DFT results

compound & symmetry & theory & remark & E$_{mix}$ (ref. InGaS$_{2}$ and InGaTe$_{2}$, both R3m) [meV per atom] \\
\hline
In$_{2}$Ga$_{2}$Te$_{3}$S & No. 160 & r²SCAN+rVV10+SOC & doubtful: it includes the strain energy of another functional's geometry & 65.93 \\